Relaxed structures from a DFT study of Au on Si's site next to Se on Si's site in Si (Fd-3m)

They can include metastable forms and reference structures, such as a clean host or a free molecule. Learned potentials proposed many of the starting structures, and made any amorphous part.

A periodic cell (AuSeSi254, charge +1), relaxed in HSE06:
256
Lattice="-10.8781 10.8781 10.8781 10.8781 -10.8781 10.8781 10.8781 10.8781 -10.8781" pbc="T T T"
Si 10.866 10.881 -10.854
Si 9.511 9.519 -9.507
Si 10.894 8.175 -8.157
Si 9.544 6.824 -6.802
Si 9.511 12.241 -6.799
Si 8.154 8.153 -5.444
Si 13.598 8.155 -5.445
Si 10.873 10.879 -5.445
Si 6.794 6.789 -4.084
Si 12.238 6.792 -4.091
Si 9.509 9.518 -4.091
Si 6.789 12.24 -4.088
Si 4.082 14.959 -4.079
Si 4.107 4.091 -4.031
Si 5.452 2.736 -2.665
Si 16.316 2.721 -2.716
Si 2.724 5.449 -2.694
Si 8.155 5.435 -2.72
Si 13.593 5.426 -2.735
Si 10.865 8.146 -2.742
Si 5.436 8.152 -2.724
Si 2.719 10.875 -2.719
Si 8.144 10.874 -2.736
Si 5.44 13.598 -2.717
Si 2.726 16.324 -2.724
Si 12.238 4.072 -1.365
Si 9.514 6.796 -1.365
Si 14.965 6.779 -1.389
Si 1.357 9.515 -1.359
Si 6.79 9.518 -1.367
Si 12.23 9.511 -1.403
Si 4.077 12.238 -1.362
Si 9.496 12.247 -1.39
Si 4.08 1.362 -1.333
Si 9.526 1.364 -1.345
Si 20.376 1.357 -1.33
Si 1.36 4.081 -1.347
Si 6.812 4.093 -1.326
Si 4.082 6.808 -1.343
Si 4.077 17.665 -1.337
Si 1.343 20.38 -1.314
Si 13.562 8.118 -0.058
Si 10.834 10.843 -0.059
Si 5.441 -0.003 0.016
Si 10.883 -0.004 0.007
Si 2.715 2.723 0.017
Si 8.165 2.717 0.016
Si 13.597 2.717 -0.002
Si 19.021 2.724 0.018
Si -0.004 5.444 0.007
Si 5.436 5.446 0.016
Si 10.869 5.426 -0.011
Si 2.715 8.165 0.009
Si 8.144 8.15 -0.011
Si 5.435 10.877 -0.003
Si 2.718 13.599 -0.004
Si 0.008 16.32 -0.005
Si 5.443 16.307 0.013
Si 2.722 19.026 0.023
Si 12.233 6.776 1.348
Si 9.493 9.515 1.348
Si 4.084 -1.364 1.372
Si 1.354 1.366 1.372
Si 6.803 1.356 1.371
Si 12.242 1.357 1.363
Si 17.667 1.357 1.367
Si 4.076 4.084 1.371
Si 9.523 4.075 1.369
Si 14.959 4.076 1.355
Si 1.352 6.806 1.366
Si 6.794 6.804 1.369
Si 4.076 9.524 1.363
Si 1.356 12.239 1.355
Si 6.794 12.24 1.354
Si 4.077 14.952 1.364
Si 1.36 17.671 1.371
Si 2.726 0.007 2.723
Si 8.166 -0.008 2.724
Si 13.6 -0.006 2.719
Si 19.028 -0.001 2.726
Si -0.011 2.729 2.725
Si 5.439 2.72 2.723
Si 10.884 2.715 2.723
Si 16.314 2.72 2.722
Si 2.712 5.446 2.724
Si 8.148 5.429 2.718
Si 13.597 5.431 2.715
Si 10.832 8.115 2.683
Si -0.012 8.171 2.72
Si 5.434 8.165 2.723
Si 2.714 10.882 2.719
Si 8.148 10.878 2.715
Si -0.004 13.6 2.713
Si 5.438 13.596 2.72
Si 2.719 16.309 2.725
Si -2.678 16.359 2.71
Si -4.033 15 4.036
Si 6.816 -1.376 4.08
Si 12.242 -1.368 4.08
Si 17.67 -1.365 4.08
Si 1.37 -1.349 4.079
Si 4.082 1.363 4.081
Si 9.523 1.355 4.081
Si 14.958 1.357 4.075
Si 1.342 4.096 4.081
Si 6.795 4.076 4.083
Si 12.242 4.075 4.08
Si -1.397 6.84 4.081
Si 4.074 6.804 4.081
Si 9.498 6.78 4.085
Si 14.951 6.79 4.079
Si 12.145 9.43 4.1
Si 1.353 9.523 4.08
Si 6.793 9.523 4.081
Si -1.366 12.248 4.081
Si 4.076 12.24 4.075
Si 9.506 12.232 4.079
Si 1.356 14.951 4.08
Si 4.082 17.671 4.079
Si 8.184 -2.744 5.436
Si 13.602 -2.728 5.437
Si 5.448 -0.006 5.433
Si 10.882 -0.006 5.439
Si 16.311 -0.004 5.437
Si -2.725 2.723 5.438
Si 2.712 2.729 5.433
Si 8.163 2.718 5.435
Si 13.608 2.718 5.434
Si -5.437 5.442 5.443
Si 5.437 5.443 5.435
Si 10.881 5.437 5.434
Si -0.025 5.465 5.437
Si -2.775 8.217 5.438
Si 2.714 8.163 5.44
Si 8.154 8.162 5.434
Si -0.007 10.884 5.437
Si 5.436 10.889 5.435
Si -2.731 13.613 5.426
Si 2.715 13.592 5.438
Si -0.004 16.314 5.434
Si -5.516 10.936 5.601
Si 6.807 -4.086 6.794
Si 12.251 -4.092 6.8
Si 4.083 -1.365 6.786
Si 9.522 -1.369 6.798
Si 14.954 -1.365 6.799
Si 1.353 1.364 6.786
Si 6.803 1.357 6.791
Si 12.252 1.356 6.785
Si -1.368 4.089 6.794
Si 4.075 4.084 6.792
Si 9.524 4.079 6.792
Si -4.089 6.815 6.8
Si 1.35 6.803 6.799
Si 6.797 6.804 6.792
Si 12.229 6.805 6.797
Si -1.373 9.533 6.799
Si 4.075 9.531 6.788
Si 9.52 9.509 6.798
Si 1.356 12.235 6.8
Si 6.798 12.241 6.8
Si -4.068 12.276 6.843
Si 4.081 14.949 6.791
Si -1.365 14.955 6.796
Si -6.829 9.505 6.868
Si 5.442 -2.721 8.146
Si 2.718 0 8.133
Si -0.003 2.724 8.147
Si 5.447 2.728 8.142
Si 10.902 2.721 8.133
Si 8.165 5.446 8.142
Si 5.44 8.179 8.138
Si 10.848 -8.157 8.204
Si 8.164 -5.44 8.158
Si 10.881 -2.728 8.156
Si 8.161 0 8.154
Si -2.722 5.448 8.157
Si 2.719 5.441 8.155
Si -5.44 8.142 8.193
Si -0.009 8.163 8.156
Si 10.879 8.161 8.168
Si -8.181 10.86 8.228
Si -2.712 10.885 8.18
Si 2.716 10.877 8.16
Si 8.162 10.885 8.156
Si -0.005 13.596 8.156
Si 6.801 -6.796 9.52
Si 9.518 -4.078 9.52
Si 6.793 -1.364 9.515
Si 4.079 1.36 9.486
Si 9.551 1.36 9.481
Si -4.078 4.083 9.519
Si 1.356 4.073 9.517
Si 6.809 4.089 9.496
Si 12.242 4.084 9.509
Si -1.359 6.799 9.52
Si 4.08 6.825 9.487
Si 9.517 6.798 9.518
Si -4.079 9.522 9.529
Si 1.356 9.515 9.521
Si 6.801 9.522 9.511
Si 4.079 12.236 9.518
Si 8.206 2.731 10.817
Si 5.45 5.477 10.826
Si 5.436 -5.434 10.879
Si 8.157 -2.71 10.879
Si 5.444 0.037 10.865
Si 10.873 0.001 10.875
Si -2.716 2.718 10.878
Si 2.757 2.723 10.868
Si 0.008 5.437 10.88
Si -2.716 8.156 10.884
Si 2.72 8.15 10.878
Si 8.16 8.166 10.873
Si 5.439 10.877 10.876
Si 4.096 -1.439 12.13
Si 1.276 1.377 12.129
Si 9.506 -6.786 12.244
Si 6.784 -4.055 12.237
Si 9.503 -1.346 12.246
Si 6.856 1.397 12.17
Si -1.337 4.065 12.237
Si 4.122 4.119 12.186
Si 9.525 4.086 12.226
Si -4.068 6.789 12.242
Si 1.375 6.778 12.249
Si 6.805 6.804 12.227
Si -1.352 9.51 12.243
Si 4.08 9.513 12.234
Se 2.625 -0.091 13.506
Si 5.568 2.821 13.465
Si 8.142 -5.419 13.602
Si 5.419 -2.693 13.625
Si 8.137 0.033 13.593
Si 0.024 2.699 13.626
Si -2.701 5.424 13.601
Si 2.754 5.409 13.598
Si -5.43 8.149 13.603
Si 0.013 8.144 13.598
Si 5.44 8.153 13.592
Si 6.794 -6.794 14.956
Si 6.706 -1.246 14.97
Au 4.272 1.581 14.994
Si 1.47 3.983 14.976
Si -4.076 4.076 14.955
Si -1.32 6.761 14.959
Si 4.089 6.79 14.96
Si 2.738 -2.718 16.322
Si -0.004 0.019 16.324
Si -2.72 2.722 16.322
Si -5.437 5.435 16.316
Si 0.056 5.383 16.318
Si 5.45 5.421 16.304
Si 2.757 2.635 16.502
Si -1.349 4.07 17.68
Si 1.325 1.331 17.762

A periodic cell (AuSeSi254, net moment 1 μB), relaxed in HSE06:
256
Lattice="-10.8781 10.8781 10.8781 10.8781 -10.8781 10.8781 10.8781 10.8781 -10.8781" pbc="T T T"
Si 9.519 9.519 -9.517
Si 10.877 8.157 -8.158
Si 8.159 10.876 -8.156
Si 9.518 6.801 -6.798
Si 6.801 9.517 -6.794
Si 6.797 14.951 -6.799
Si 10.874 5.439 -5.438
Si 8.163 8.158 -5.431
Si 13.596 8.154 -5.445
Si 8.158 13.596 -5.439
Si 4.069 4.09 -4.068
Si 9.512 4.079 -4.079
Si 6.798 6.798 -4.078
Si 12.236 6.801 -4.08
Si 4.083 9.517 -4.074
Si 9.523 9.521 -4.07
Si 6.793 12.237 -4.084
Si 5.434 2.722 -2.722
Si 10.874 2.72 -2.719
Si 2.72 5.45 -2.708
Si 8.16 5.443 -2.715
Si 13.59 5.418 -2.74
Si 5.446 8.161 -2.712
Si 10.89 8.161 -2.704
Si 2.723 10.878 -2.717
Si 8.152 10.883 -2.725
Si 5.44 13.6 -2.723
Si 2.717 16.282 -2.681
Si 4.078 1.36 -1.36
Si 9.518 1.36 -1.358
Si 20.396 1.357 -1.358
Si 1.361 4.079 -1.359
Si 6.798 4.081 -1.36
Si 12.236 4.078 -1.357
Si 17.686 4.065 -1.369
Si 4.082 6.806 -1.352
Si 9.52 6.806 -1.352
Si 14.985 6.757 -1.401
Si 1.363 9.519 -1.358
Si 6.811 9.519 -1.353
Si 4.083 12.237 -1.358
Si 9.513 12.238 -1.37
Si 4.077 17.672 -1.353
Si 1.357 20.393 -1.358
Si 1.357 14.932 -1.333
Si 13.577 8.077 -0.081
Si 0.001 -0.001 0.001
Si 5.438 0.004 0.001
Si 10.877 0 -0.001
Si 16.308 -0.002 0.009
Si 2.723 2.723 0.001
Si 8.163 2.727 0
Si 13.596 2.713 -0.004
Si 19.039 2.712 0.003
Si 0.006 5.437 0.003
Si 5.446 5.446 0.002
Si 16.321 5.411 -0.007
Si 10.89 5.454 0.003
Si 2.723 8.164 0.006
Si 8.184 8.177 0.019
Si 0.003 10.879 0.001
Si 5.447 10.88 0.002
Si 2.723 13.583 0.015
Si 2.715 19.034 0.002
Si 4.073 -1.355 1.358
Si 9.519 -1.359 1.361
Si 14.951 -1.362 1.365
Si 1.362 1.36 1.358
Si 6.801 1.364 1.359
Si 12.236 1.357 1.36
Si 17.676 1.355 1.362
Si -1.35 4.069 1.357
Si 4.083 4.084 1.359
Si 9.524 4.088 1.363
Si 14.956 4.066 1.36
Si 1.363 6.801 1.361
Si 6.811 6.806 1.361
Si 12.237 6.813 1.402
Si -1.354 9.518 1.36
Si 4.085 9.521 1.363
Si 9.559 9.537 1.379
Si 1.36 12.233 1.369
Si 6.809 12.238 1.361
Si 4.083 14.954 1.364
Si 1.355 17.671 1.362
Si 5.43 -2.711 2.718
Si 10.879 -2.719 2.719
Si 16.316 -2.719 2.724
Si 2.716 0.001 2.719
Si 8.159 0.002 2.717
Si 13.594 -0.001 2.721
Si 0.005 2.715 2.722
Si 5.436 2.718 2.719
Si 10.878 2.72 2.718
Si 16.317 2.712 2.722
Si -2.703 5.418 2.726
Si 2.723 5.441 2.72
Si 8.152 5.433 2.725
Si 13.599 5.423 2.722
Si 0.003 8.159 2.721
Si 5.447 8.16 2.722
Si -2.714 10.877 2.719
Si 2.723 10.878 2.72
Si 8.173 10.883 2.725
Si -0.004 13.596 2.722
Si 5.446 13.595 2.719
Si -2.724 16.32 2.724
Si 2.718 16.314 2.719
Si 10.893 8.178 2.776
Si 9.518 -4.078 4.077
Si 14.956 -4.08 4.08
Si 1.358 -1.36 4.078
Si 6.798 -1.358 4.075
Si 12.24 -1.362 4.081
Si -1.36 1.359 4.08
Si 4.074 1.361 4.077
Si 9.518 1.36 4.079
Si 14.952 1.356 4.081
Si 1.359 4.084 4.078
Si 6.793 4.074 4.079
Si 12.231 4.075 4.088
Si -1.363 6.803 4.077
Si 4.083 6.8 4.079
Si 9.513 6.788 4.08
Si 14.923 6.797 4.092
Si 1.36 9.528 4.075
Si 6.809 9.519 4.079
Si -1.364 12.243 4.085
Si 4.085 12.236 4.077
Si 1.358 14.958 4.081
Si 4.08 17.674 4.076
Si 12.241 9.45 4.215
Si 10.88 -5.436 5.437
Si 16.312 -5.442 5.442
Si 8.161 -2.717 5.432
Si 13.601 -2.719 5.443
Si 0 -0.002 5.44
Si 5.439 0.002 5.432
Si 10.884 0.002 5.435
Si 16.314 -0.001 5.438
Si 2.718 2.722 5.438
Si 8.158 2.719 5.438
Si 13.596 2.718 5.442
Si -5.435 5.442 5.434
Si -0.002 5.445 5.436
Si 5.44 5.435 5.442
Si 10.873 5.435 5.449
Si -2.736 8.158 5.43
Si 2.723 8.174 5.425
Si 8.162 8.156 5.445
Si -0.004 10.88 5.438
Si 5.446 10.877 5.437
Si -2.734 13.598 5.44
Si 2.718 13.59 5.432
Si 5.442 16.309 5.431
Si 13.577 8.102 5.518
Si 10.864 10.848 5.473
Si 6.808 -4.089 6.785
Si 12.239 -4.079 6.799
Si 4.078 -1.36 6.786
Si 9.528 -1.363 6.789
Si 1.353 1.368 6.795
Si 6.797 1.36 6.793
Si 12.237 1.358 6.804
Si -1.364 4.083 6.793
Si 4.075 4.08 6.801
Si 9.514 4.073 6.803
Si 14.953 4.081 6.8
Si -4.086 6.803 6.803
Si 1.357 6.825 6.774
Si 6.798 6.798 6.8
Si -6.805 9.51 6.809
Si -1.373 9.525 6.792
Si 4.083 9.522 6.796
Si 9.495 9.52 6.828
Si -4.086 12.232 6.801
Si 1.358 12.239 6.799
Si 6.809 12.236 6.794
Si 4.083 14.945 6.787
Si 12.234 6.745 6.854
Si 5.443 -2.727 8.131
Si 2.72 0.001 8.143
Si 8.176 0.006 8.138
Si 2.717 5.477 8.124
Si -0.008 8.164 8.149
Si 10.88 -8.161 8.162
Si 8.163 -5.445 8.153
Si 10.884 -2.718 8.157
Si -0.005 2.729 8.155
Si 5.443 2.714 8.162
Si 10.876 2.716 8.165
Si -2.722 5.441 8.158
Si 8.157 5.437 8.162
Si -5.442 8.162 8.168
Si 5.439 8.161 8.159
Si 10.872 8.152 8.167
Si -2.724 10.882 8.162
Si 2.718 10.877 8.155
Si 8.141 10.875 8.18
Si 5.442 13.589 8.151
Si 9.529 -4.088 9.51
Si 6.835 -1.388 9.475
Si 1.359 -1.318 9.533
Si 4.045 1.372 9.517
Si 9.516 1.357 9.523
Si -4.08 4.08 9.518
Si 1.356 4.134 9.465
Si 6.792 4.083 9.523
Si -1.363 6.806 9.515
Si 4.077 6.805 9.514
Si 9.515 6.795 9.527
Si -4.08 9.52 9.523
Si 1.355 9.52 9.513
Si 6.787 9.519 9.532
Si 4.08 12.234 9.515
Si 5.514 0.022 10.792
Si 2.698 2.798 10.822
Si 8.178 -2.725 10.873
Si 0.014 0.056 10.898
Si -2.716 2.725 10.876
Si 8.142 2.71 10.878
Si -5.439 5.439 10.881
Si -0.006 5.447 10.872
Si 5.436 5.447 10.882
Si 10.87 5.429 10.884
Si -2.722 8.163 10.88
Si 2.715 8.16 10.876
Si 8.157 8.16 10.883
Si 6.835 -4.123 12.21
Se 4.159 -1.438 12.16
Si 1.362 1.496 12.17
Si -1.383 4.108 12.24
Si 4.073 4.089 12.23
Si 9.505 4.072 12.245
Si -4.092 6.812 12.239
Si 1.357 6.8 12.235
Si 6.798 6.803 12.24
Si 6.781 1.361 12.27
Si 5.514 -2.807 13.62
Si 5.4 2.719 13.616
Si -0.015 2.753 13.568
Si 2.714 5.441 13.599
Si -2.737 5.46 13.595
Au 2.475 0.107 13.705
Si 6.781 -1.329 14.959
Si -1.325 1.353 14.952
Si 4.043 1.383 14.981
Si -4.069 4.074 14.956
Si 1.35 4.081 14.953
Si 6.792 4.081 14.952
Si 5.4 0.018 16.317
Si -2.7 2.708 16.307
Si 2.707 2.734 16.332
Si 1.35 1.355 17.679
Si -1.353 4.075 17.673
Si 2.714 0.001 19.039

A periodic cell (AuSeSi254, charge -1), relaxed in HSE06:
256
Lattice="-10.8781 10.8781 10.8781 10.8781 -10.8781 10.8781 10.8781 10.8781 -10.8781" pbc="T T T"
Si 10.887 8.169 -8.16
Si 8.158 10.876 -8.158
Si 9.535 6.817 -6.798
Si 6.8 9.516 -6.797
Si 5.443 5.438 -5.433
Si 10.879 5.443 -5.437
Si 8.165 8.161 -5.432
Si 8.154 13.599 -5.44
Si 4.071 4.095 -4.063
Si 9.521 4.082 -4.076
Si 6.799 6.802 -4.077
Si 12.238 6.804 -4.078
Si 4.078 9.515 -4.079
Si 9.521 9.524 -4.07
Si 6.78 12.238 -4.096
Si 5.442 2.725 -2.72
Si 10.879 2.721 -2.715
Si 8.161 5.443 -2.715
Si 13.592 5.423 -2.735
Si 2.725 5.454 -2.704
Si 5.441 8.161 -2.714
Si 10.889 8.161 -2.704
Si 2.721 10.878 -2.72
Si 8.133 10.885 -2.74
Si 5.436 13.604 -2.726
Si 2.712 16.296 -2.694
Si 6.799 4.081 -1.357
Si 12.238 4.08 -1.355
Si 17.684 4.07 -1.367
Si 9.517 6.807 -1.351
Si 14.978 6.767 -1.391
Si 1.362 9.518 -1.36
Si 6.801 9.52 -1.358
Si 4.081 12.24 -1.361
Si 9.487 12.234 -1.389
Si 9.535 1.36 -1.341
Si 4.078 6.81 -1.348
Si 1.359 14.94 -1.341
Si 13.574 8.092 -0.066
Si 5.438 0.004 -0.004
Si 10.887 -0.002 0.011
Si 16.308 -0.003 0.009
Si 2.721 2.719 -0.005
Si 8.165 2.726 0.003
Si 13.597 2.716 0
Si 19.042 2.712 -0.002
Si 0.007 5.434 -0.002
Si 5.441 5.444 0.003
Si 16.321 5.419 -0.004
Si 10.889 5.454 0.003
Si 2.722 8.167 0.009
Si 8.167 8.172 0.014
Si 0.003 10.878 0
Si 5.443 10.882 0.001
Si 2.721 13.588 0.011
Si 2.715 19.038 -0.004
Si 4.073 -1.354 1.356
Si 9.518 -1.363 1.361
Si 14.952 -1.364 1.365
Si 20.396 -1.359 1.357
Si 1.359 1.36 1.355
Si 6.8 1.362 1.358
Si 12.24 1.359 1.367
Si 17.677 1.357 1.36
Si -1.352 4.071 1.356
Si 4.078 4.079 1.357
Si 9.521 4.088 1.366
Si 14.955 4.073 1.362
Si 1.362 6.798 1.359
Si 6.801 6.8 1.361
Si 12.225 6.816 1.404
Si -1.354 9.52 1.362
Si 4.083 9.524 1.365
Si 9.539 9.526 1.368
Si 1.36 12.235 1.367
Si 6.807 12.238 1.361
Si 4.081 14.957 1.361
Si 1.357 17.676 1.358
Si 5.43 -2.711 2.717
Si 16.316 -2.724 2.724
Si 2.716 0.003 2.717
Si 8.158 0 2.718
Si 13.595 -0.003 2.722
Si 0.004 2.715 2.721
Si 5.428 2.71 2.718
Si 10.877 2.722 2.722
Si 16.317 2.716 2.72
Si -2.704 5.423 2.725
Si 2.721 5.439 2.72
Si 8.133 5.418 2.727
Si 13.596 5.431 2.721
Si 0.003 8.158 2.72
Si 5.443 8.16 2.724
Si -2.713 10.879 2.721
Si 2.722 10.881 2.722
Si 8.17 10.881 2.723
Si -0.003 13.598 2.722
Si 5.444 13.597 2.718
Si -2.699 16.342 2.727
Si 2.719 16.317 2.718
Si 10.85 8.153 2.774
Si 1.362 -1.353 4.079
Si 6.799 -1.361 4.077
Si 12.237 -1.365 4.08
Si -1.362 1.36 4.08
Si 4.072 1.357 4.079
Si 9.516 1.36 4.08
Si 14.95 1.359 4.077
Si 1.359 4.081 4.08
Si 6.78 4.062 4.08
Si 12.229 4.081 4.088
Si 17.672 4.08 4.079
Si -1.361 6.803 4.079
Si 4.081 6.798 4.081
Si 9.487 6.769 4.076
Si 14.913 6.816 4.092
Si 1.36 9.526 4.077
Si 6.807 9.519 4.08
Si 12.21 9.473 4.107
Si -1.362 12.246 4.088
Si 4.084 12.238 4.08
Si -4.05 14.988 4.075
Si 1.359 14.959 4.08
Si 2.719 -2.72 5.436
Si 8.164 -2.722 5.432
Si 13.599 -2.725 5.439
Si -0.001 0.002 5.441
Si 5.439 0 5.436
Si 10.882 0.001 5.435
Si 16.306 -0.002 5.43
Si 2.717 2.72 5.442
Si 8.154 2.718 5.441
Si 13.595 2.722 5.44
Si -0.002 5.443 5.438
Si 5.436 5.432 5.446
Si 10.869 5.441 5.448
Si -2.735 8.161 5.428
Si 2.721 8.169 5.43
Si 8.159 8.155 5.445
Si 10.873 10.838 5.444
Si -0.003 10.88 5.44
Si 5.444 10.876 5.439
Si -2.723 13.606 5.448
Si 2.718 13.593 5.435
Si 5.441 16.312 5.432
Si 13.543 8.153 5.467
Si -5.434 10.932 5.468
Si 6.806 -4.087 6.79
Si 12.239 -4.087 6.796
Si 4.077 -1.358 6.792
Si 9.526 -1.363 6.79
Si 1.351 1.368 6.801
Si 6.794 1.359 6.8
Si 12.237 1.36 6.801
Si -1.364 4.082 6.796
Si 4.073 4.076 6.808
Si 9.514 4.076 6.802
Si 14.951 4.088 6.796
Si -4.088 6.807 6.8
Si 1.359 6.817 6.782
Si 6.795 6.798 6.801
Si 12.241 6.769 6.83
Si -1.369 9.524 6.796
Si 4.081 9.519 6.799
Si 9.502 9.526 6.815
Si -4.05 12.234 6.83
Si 1.359 12.238 6.801
Si 6.806 12.237 6.796
Si 4.082 14.949 6.791
Si 5.443 -2.724 8.139
Si 8.174 0.005 8.143
Si 2.712 5.464 8.138
Si -5.454 8.172 8.15
Si 8.166 -5.447 8.151
Si 10.885 -2.722 8.153
Si 2.718 0.001 8.151
Si -0.009 2.728 8.161
Si 5.436 2.708 8.174
Si 10.876 2.718 8.163
Si -2.725 5.443 8.156
Si 8.154 5.436 8.163
Si -0.007 8.161 8.152
Si 5.436 8.156 8.164
Si 10.872 8.155 8.158
Si -2.699 10.885 8.184
Si 2.718 10.876 8.158
Si 8.143 10.872 8.174
Si 5.441 13.59 8.153
Si 12.239 -6.802 9.511
Si 9.527 -4.087 9.511
Si 6.831 -1.381 9.486
Si 1.347 -1.316 9.536
Si 4.035 1.372 9.536
Si 9.517 1.359 9.524
Si -4.083 4.081 9.518
Si 1.363 4.11 9.488
Si 6.79 4.08 9.527
Si -6.801 6.8 9.516
Si -1.362 6.802 9.518
Si 4.077 6.796 9.52
Si 9.516 6.798 9.522
Si -4.082 9.52 9.516
Si 1.357 9.516 9.517
Si 6.787 9.519 9.53
Si -6.8 12.238 9.51
Si 4.079 12.235 9.518
Si 5.505 0.023 10.811
Si 8.178 -2.724 10.874
Si -0.029 0.054 10.873
Si -2.719 2.725 10.875
Si 2.665 2.748 10.873
Si 8.143 2.708 10.881
Si -5.443 5.444 10.876
Si -0.006 5.438 10.874
Si 5.424 5.43 10.893
Si 10.871 5.432 10.881
Si -2.725 8.161 10.876
Si 2.715 8.154 10.88
Si 8.153 8.156 10.881
Si 6.831 -4.112 12.217
Se 4.137 -1.419 12.179
Si 1.33 1.388 12.192
Si -1.376 4.095 12.246
Si 4.071 4.057 12.246
Si 9.509 4.076 12.244
Si -4.091 6.81 12.239
Si 1.359 6.79 12.239
Si 6.797 6.796 12.24
Si 6.781 1.372 12.282
Si 5.505 -2.787 13.621
Si -0.005 2.724 13.558
Si 2.716 5.427 13.601
Si -2.735 5.454 13.592
Si 0 8.153 13.596
Au 2.567 0.153 13.749
Si 5.444 2.747 13.652
Si 6.781 -1.317 14.97
Si -1.331 1.353 14.951
Si 4.125 1.388 14.987
Si 1.366 4.049 14.951
Si -4.072 4.076 14.957
Si -6.799 6.798 14.955
Si -1.357 6.791 14.957
Si 4.078 6.79 14.958
Si 5.436 -5.424 16.306
Si -2.705 2.707 16.305
Si 2.759 2.724 16.322
Si 0.012 5.424 16.305
Si 1.366 1.353 17.648
Si 4.071 -1.353 17.656
Si -1.352 4.071 17.669
Si 2.716 0.003 19.025
Si 0.012 2.707 19.022
Si 1.359 -1.359 20.389
Si -1.357 1.358 20.389
Si 0 -0.002 21.751
